Simulation summary

## ZnS (P4$_2$/mnm)
r²SCAN results
bulk modulus B$_0$: 71 GPa
experiment: ZnS (cubic, F-43m): bulk modulus 78 GPa (polycrystal, 293 K, isotropic average from single-crystal data)

## V$_2$TiN$_3$ (P$\bar{3}$m1)
r²SCAN results
Wulff-averaged surface energy: 1.39 J m-2
Wulff area ratio A$_{hkl}$/A$_{total}$ for the dominant form: 100 %
flatness of the Wulff construction: 1
elongation of the Wulff polyhedron: 1
Wulff crystal sphericity: 0.81
5 nm particle formation energy: -1.367 eV/atom

## ZnNa$_2$Se$_2$ (Ibam), (010) facet
r²SCAN+rVV10 results
surface energy σ: 0.3 J m-2

## BeSrPH (P3m1)
HSE results
calculated direct band gap: 3.09 eV
calculated density: 3.52 g cm⁻³
decomposition energy ΔE$_d$ (compound minus competing phases): -66 meV atom⁻¹

## Hf$_4$MgN$_5$ (I4/m), (100) facet
r²SCAN results
E$_{vac}$ − E$_F$: 2.4 eV

## 4H hexagonal perovskite BaGeO$_3$, (10$\bar{1}$2) facet
r²SCAN results
remark: may be polar
surface energy σ: 1.7 J m-2

## W$_3$TaHf$_2$ (R$\bar{3}$m), (10$\bar{1}$7) facet
r²SCAN results
E$_{vac}$ − E$_F$: 3.6 eV

## MoCaTeO$_6$ (P$\bar{4}$2$_1$m)
r²SCAN results
Wulff-averaged surface energy: 0.29 J m-2
Wulff area ratio A$_{hkl}$/A$_{total}$ for the dominant form: 58 %
flatness of the Wulff construction: 3.77
elongation of the Wulff polyhedron: 1
5 nm particle formation energy: -2.089 eV/atom